- TlRu2Sc3 (P4/mmm, No. 123): PBEsol+SOC (remark: doubtful: it includes the strain energy of another functional's geometry) formation energy from the elements -0.52 eV/atom
- K2SnMg2Te4 (C2/m): PBEsol formation energy from the elements -0.80 eV/atom
- Ca4N4SeS (C2): PBEsol+D3(BJ) formation energy from the elements -1.30 eV/atom
- SnNiIn (F-43m, No. 216): PBEsol formation energy from the elements -0.22 eV/atom
- Ti4N3 (Cmmm): r²SCAN+D3(BJ) formation energy from the elements -1.83 eV/atom
- HgIn4Sb4S (R3m): mBEEF (remark: doubtful: the cell isn't fully relaxed) formation energy from the elements -0.20 eV/atom
- CdHg4STe4 (Imm2): SOGGA formation energy from the elements -0.17 eV/atom
- ZnMgBa6O8 (R32, No. 155): r2SCAN formation energy from the elements -2.59 eV/atom
- Fe7Mn (Fm-3m, No. 225): SevenNet-l3i5 (machine-learned potential) formation energy from the elements 0.02 eV/atom
- Zr3VC2N2 (R-3m): HSE06 (remark: not the ground state; doubtful: it includes the strain energy of another functional's geometry) formation energy from the elements -1.16 eV/atom
- Ta4ZrHf3N4 (I4mm, No. 107): r2SCAN formation energy from the elements -1.24 eV/atom
- BiOsSb (Pmn21, No. 31): LDA (remark: doubtful: it includes the strain energy of another functional's geometry) formation energy from the elements 0.19 eV/atom
- Sr4Ir2Pt2CN3 (Fmmm): r²SCAN+SOC formation energy from the elements -0.69 eV/atom
- ScIn2YN4 (R3m): LDA formation energy from the elements -1.31 eV/atom
- TcLiF6 (Fm-3m, No. 225): rVV10 formation energy from the elements -2.40 eV/atom
- Hf2NbVN2 (Pm): PBEsol formation energy from the elements -1.16 eV/atom
- SnMgPb2Te4 (P2/m, No. 10): r2SCAN formation energy from the elements -0.55 eV/atom
- Cu3Ni3Ru3Nb2Ta (P-1, No. 2): SevenNet-0 (machine-learned potential) (remark: doubtful: it relaxed to a cell whose proportions differ from the given one's by over 8%) formation energy from the elements -0.05 eV/atom
- Cd3BeTe2Se2 (Cmm2, No. 35): r2SCAN formation energy from the elements -0.62 eV/atom
- AlB2-type zirconium diboride: RPA@r²SCAN formation energy from the elements -1.06 eV/atom; vs measured: formation enthalpy -76.7 kcal/mol (298 K)
- InAgTi4N2 (P-6m2, No. 187): r2SCAN formation energy from the elements -1.12 eV/atom
- PtNiNb6 (Pm-3, No. 200): r2SCAN formation energy from the elements -0.27 eV/atom
- PtGeSi (P4/nmm, No. 129): MS2 (remark: doubtful: it includes the strain energy of another functional's geometry) formation energy from the elements -0.30 eV/atom
- AuNi4Zr (F-43m, No. 216): RPA@r²SCAN formation energy from the elements -0.43 eV/atom